Computed values

The (11-20) surface of BaCuBi in P-6m2 (6.9 Å film) was studied in r²SCAN, where its ionization potential (IP) equals 3.3 eV.
Within GGA-PBEsol, the (100) surface of Pb3SSeTe in C2/m (19.5 Å film) is found to have an ionization potential (IP) of 4.4 eV.
Within r²SCAN+rVV10, a sheet of RhTeCl in C2/m (1 layer) is found to have an ionization potential (IP) of 5.8 eV.
Within WC, a (010)-oriented surface of ordered GeS₀.₄Se₀.₂Te₀.₄ in #8 (thickness t = 5.9 Å) is found to have an ionization potential (IP) of 4.8 eV.